Computed values

cubic antiperovskite Ba$_{3}$OSn, +1.5% isotropic strain within the (001) plane / PET-MAD-S 1.6 (machine-learned potential) / E(ε) − E(0): 3.613 meV/atom / ⟨σ$_{∥}$⟩ (tension positive): 1.164 GPa